Calculated properties

Task: estimate the r2SCAN with spin–orbit coupling result for MnNi₂Au in I4/mmm, #139.
Answer: magneto-crystalline anisotropy energy E_MCA 0.19 meV per magnetic atom

Q: What does r²SCAN give for CsVP2S7 in C2?
A: The one-dimensional rms displacement of Cs atoms at 0 K is 0.058 Å, the one-dimensional rms displacement of V atoms at 0 K is 0.050 Å, the one-dimensional rms displacement of P atoms at 0 K is 0.051 Å and the one-dimensional rms displacement of S atoms at 0 K is 0.060 Å.